When orthorhombic WTi2 (Cmcm, no. 63) is calculated with HSE06, the E_form is 0.2 eV per atom.

We ran HSE06 on trigonal NiRbAsF6 (P3, no. 143) (remark: without LO-TO splitting) and found that its highest optical phonon frequency at Γ is 522 cm^-1.

When hexagonal Cd3AgLa2 (P-6m2, no. 187) (lattice parameters set to La2AgIn3 values) is calculated with PBEsol (remark: doubtful), the Drude plasma frequency for light polarized along c is 3.571 eV and the ρλ figure of merit for c-axis transport is 13.48 10⁻¹⁶ Ω m².

When Ga2SiS (I-42d) is calculated with PBEsol, the E_form is -0.3 eV per atom.

When rhombohedral Mg4OTe3 (R3m, no. 160) is calculated with r2SCAN, the lowest q = 0 optical phonon frequency ν_opt (minus sign if imaginary) is -190.4 cm^-1, the ⟨ε∞⟩ is 4.927 and the directionally averaged long-wavelength refractive index is 2.220.

When rhombohedral Hg7Se6Te (R3m, no. 160) (lattice parameters set to Cd7Se6Te values) is calculated with HSE06, the theoretical bandgap energy is 0.0 eV.

We ran r²SCAN+rVV10 on tetragonal LiKO (I4/mmm, no. 139) and found that its E_form is -1.5 eV per atom.

We ran PBEsol on monoclinic Ge5C (P2_1, no. 4) (+1.5% uniaxial strain parallel to [010]) and found that its density of electronic states g(E) within roughly 0.4 eV on either side of the Fermi level is 0.327 states/eV per atom.

We ran PBEsol on monoclinic In2BNAs2 (Cm, no. 8) and found that its E_form is 0.0 eV per atom.

When tetragonal MoCu3As2 (P-4m2, no. 115) is calculated with PBEsol, the lowest q = 0 optical phonon frequency ν_opt (minus sign if imaginary) is 68.41 cm^-1.

When orthorhombic NiNb5 (Cmmm, no. 65) is calculated with vdW-DF3-opt1, the density of electronic states g(E) within roughly 0.2 eV on either side of the Fermi level is 0.988 states/eV per atom.

When LaY3Se6 (Fdd2) is calculated with PBEsol, the hole effective mass (harmonic mean over directions) is 0.531 m₀, the GH is 23.62 GPa, the E_Hill is 59.27 GPa, the highest Γ-point phonon frequency of the simulation cell is 225.1 cm^-1, the mixing enthalpy with respect to Fddd La2Se3 and Fddd Y2Se3 is 17.34 meV per atom and the Poisson's ratio νH in the Hill approximation is 0.255.

We ran HSE06 on orthorhombic FeMnB2 (Amm2, no. 38) (ε_biax = +4.5% in the (001) plane) and found that its theoretical bandgap energy is 0.0 eV.

We ran PET-MAD-S 1.6 (machine-learned potential) on orthorhombic ordered Mo0.5W0.5Al2 (Cmmm, no. 65) and found that its lowest q = 0 optical phonon frequency ν_opt (minus sign if imaginary) is -149.1 cm^-1.

We ran HSE06 on Pb3Sn2ZnTe6 (C2/m) and found that its theoretical smallest direct gap is 0.791 eV.

When tetragonal ZnAgPd2 (P4/mmm, no. 123) is calculated with HSE06, the density of electronic states g(E) within roughly 0.2 eV on either side of the Fermi level is 0.196 states/eV per atom, the average band velocity magnitude at EF is 10.77 10⁵ m/s, the GH is 44.50 GPa, the E_Hill is 119.8 GPa, the single-crystal elastic constant C11 is 174.9 GPa and the single-crystal elastic constant C12 is 93.82 GPa.